Computed values

[r2SCAN meta-GGA] BiRbS2 (space group R3m, #160): volume = 29.0 Å³ per atom